{"formula": "Na2Li2TeSe3", "sg": "P3m1", "case": "1.5 GPa", "xc": "PBE+D3(BJ)", "volume [Å³/atom]": 22}
{"formula": "Ta3NbCN3", "sg": "Cm", "case": "at 3 GPa", "xc": "r2SCAN meta-GGA", "volume [Å³/atom]": 13}
{"formula": "Nb6CoCu", "sg": "Pm-3", "xc": "DFT-LDA", "volume [Å³/atom]": 16}
{"formula": "Cs2AuInBr6", "sg": "Fm-3m", "xc": "DFT-LDA", "volume [Å³/atom]": 31}